Computed values

formula; space group; system; experimental value; functional; remark; surface energy [J/m²]
IrBi2; P21/c; (010) surface, 13.6 Å film; -; r²SCAN+SOC; doubtful: it includes the strain energy of another functional's geometry; 0.8
CdAs₂O₆; P-31m; (11-20)-oriented surface, 9.8 Å thin film; -; DFT (PBE); doubtful: it includes the strain energy of another functional's geometry; 1.0
MoAlSi; P3₂12; (0001)-oriented surface, 6.6 Å thin film; -; DFT (PBEsol); -; 2.3
alpha-ZrSi; Pnma; (010)-oriented surface, 3.8 Å thin film; -; DFT (PBE); -; 1.9
hcp Co; P63/mmc; (10-10) surface, 10.8 Å film; Co (β (HCP), P63/mmc): mean surface energy = 2.1 J/m²; DFT (PBE); -; 2.3
LaPtGe; I4₁md; (110)-oriented surface, 4.6 Å thin film; -; DFT (PBE); -; 0.9
CdZnSe2; P3m1; (11-20) surface, 8.4 Å film; -; DFT (PBE); -; 0.2
BaTa₂O₆; Pbam; (100)-oriented surface, 9.1 Å thin film; -; DFT (PBE); -; 0.8
LiNbS₃; R-3; (11-20)-oriented surface, 6.1 Å thin film; -; DFT-LDA; doubtful: it includes the strain energy of another functional's geometry; 0.5
LiAg; P6₃/mmc; (10-10)-oriented surface, 10.2 Å thin film; -; PET-MAD-S 1.6 (machine-learned potential); -; 0.8
W₄Mo₃; I4/mmm; (110)-oriented surface, 4.4 Å thin film; -; DFT (PBEsol); -; 3.2
Si5C2Ge3; I-4m2; (100) surface, 3.6 Å film; -; rev-vdW-DF2; doubtful: it includes the strain energy of another functional's geometry; 0.9